Simulation summary

When AlGaInSb₃ in Imm2 (+3% shear deformation between [010] and [100]) is calculated with HSE06@PBE, the calculated smallest valence-to-conduction band gap at the same k-point is 0.797 eV. We ran r2SCAN+rVV10 on Al₂IrRh in P4/mmm and found that its density of states N(E) averaged over approximately E_F ± 0.2 eV is 0.254 states/eV per atom and its mean magnitude of the group velocity on the Fermi surface is 4.624 10⁵ m/s.